First-principles data

Crystal	Case	Functional	Remark	+1/0 trap level above the germanium valence band edge [eV]	(+1/0) charge transition level below the CBM of Ge [eV]	(+1/0) charge transition level above the VBM of amorphous HfO2 [eV]	EC − Et (+1/0, a-HfO2) [eV]
near-interfacial oxygen vacancy in the HfO2/Ge(001) system	1.2 Å into the amorphous HfO2 from interface 1, the upper (001) face of Ge against HfO2, at a site bonded to 1 Ge + 1 Hf	HSE06 hybrid DFT	one site in one model; a metastable level; not converged with the cell's size; this method missed its lab check	0.33	0.33	2.23	3.33